First-principles data

| crystal | symmetry | theory | result |
|---|---|---|---|
| Ir2ZnSn | I4/mmm | r2SCAN meta-GGA | volume 15.3 Å³/atom |
| LaAt3 | Cmcm | r2SCAN+rVV10 | nearest neighbours (La–At) 3.29 Å |
| V4P2N | Pbam | r2SCAN meta-GGA | volume 11.8 Å³/atom |
| KNaNbCl6 | P-31c | r2SCAN+rVV10 | other spins edge below the valence band top 2.56 eV; other spins edge above the conduction band bottom 0.45 eV |
| MgPd2Sb | P4/mmm | r2SCAN meta-GGA | field gradient Vzz (Mg) -1.26 ×10²¹ V/m²; field gradient's asymmetry (Mg) 0.00; quadrupole coupling size (Mg) 6.08 MHz; highest NQR line (Mg) 1.83 MHz; field gradient Vzz (Pd) 4.86 ×10²¹ V/m²; field gradient's asymmetry (Pd) 0.36 |
| LuCu2Si2 | I4/mmm | r2SCAN meta-GGA | interband ε2 (0.5 eV) 36; interband ε2 (0.75 eV) 31; interband ε2 (1 eV) 21; interband ε2 (1.25 eV) 17; interband ε2 (1.5 eV) 20; interband ε2 (2 eV) 20 |
| La2MgAl2 | Cmmm | r2SCAN meta-GGA | interband ε2 (3 eV) 11; interband ε2 (5 eV) 7.0 |
| La2ZnCoO6 | R-3 | HSE06 hybrid DFT | theoretical least direct gap 2.48 eV |
| C14H15Cl2NS | P-1 | r2SCAN+rVV10 shifted to the HSE06 gap | refractive index at 589 nm (at 50° from a) 1.66; refractive index at 589 nm (at 51° from b) 1.84; refractive index at 589 nm (at 36° from c) 1.91 |
| CaMgNiF6 | P-31c | r2SCAN+U | hole mass (in the ab plane) 39 m_e |
| Cs2NpNb3O12 | R-3m | r2SCAN meta-GGA | electrons per atom (filled shells, Nb 4d) 2.5; band centre from the valence band top (filled shells, Nb 4d) -3.45 eV; electrons per atom (filled shells, O 2p) 4.7; band centre from the valence band top (filled shells, O 2p) -2.18 eV |
| C26H28O2S4 | P-1 | r2SCAN+rVV10 | bulk over shear modulus 2.13; longitudinal sound speed 3.82 km/s; transverse sound speed 2.05 km/s; mean sound speed 2.29 km/s; Debye temperature 324 K; minimum lattice thermal conductivity 0.99 W/(m K) |